formula & symmetry & case & functional & formation enthalpy [eV atom⁻¹] \\
\hline
ScNiAs & F-43m & - & r²SCAN & -1.08 \\
CrBO3 & R-3c & - & r²SCAN & -2.52 \\
CsTi2OTe2 & P4/mmm & - & r2SCAN+rVV10 & -1.72 \\
Hg13Te2 & P-3m1 & - & r2SCAN+rVV10 & 0.01 \\
Mg7MnInGa7Al8O32 & P1 & - & r²SCAN & -2.77 \\
Ni2V2O7 & P-3 & - & r2SCAN+rVV10 & -2.00 \\
MgMn3Au2Te12 & Pm & - & r²SCAN & -0.32 \\
PtTl & P63/mmc & - & r²SCAN & -0.19 \\
cubic antiperovskite Ca3GeO & Pm-3m & - & r²SCAN & -1.74 \\
MgHf5TiTaN10 & Cm & - & r²SCAN & -1.69 \\
Na2La14Ge7Te8 & R-3m & - & r²SCAN & -1.43 \\
TiHg & P4/nmm & spin-restricted & r²SCAN & -0.06 \\